First-principles data

Task: estimate the DFT (PBE) result for Pb2CuCdO4 (space group P4/mmm) (at 6 GPa) (remark: doubtful).
Answer: shortest Cd–neighbor distance in the first coordination shell 1.969 angstrom and largest Cd–ligand distance in the first coordination shell 1.969 angstrom

Task: estimate the DFT (PBEsol) result for Cd₅HgS₆ (space group Cm).
Answer: shortest Cd–neighbor distance in the first coordination shell 2.524 angstrom and largest Cd–ligand distance in the first coordination shell 2.528 angstrom